First-principles data

PET-OMat-S (machine-learned potential) predicts that Ni₃Pd₃GeSi₂ (Pm) has a lowest optical-branch frequency at the BZ center (negative for an imaginary mode) of 88.69 1/cm.